Computed values

3C-carborundum, Cu(Si), 3C polytype, charge -2, spin 1/2, about C1 symmetry, nucleus: C with 3 Si at 1.81 to 1.84 Å and 1 Cu at 2.01 Å, 2.01 Å from the atom with the most spin / hybrid DFT (HSE06) / smallest-magnitude principal component of the carbon-13 HFC tensor: 23.2 MHz / intermediate-magnitude principal value of the ¹³C hyperfine tensor: 23.7 MHz / largest-magnitude principal value of the ¹³C hyperfine tensor: 67.6 MHz / core-polarization contribution to the ¹³C isotropic hyperfine coupling constant: -16.0 MHz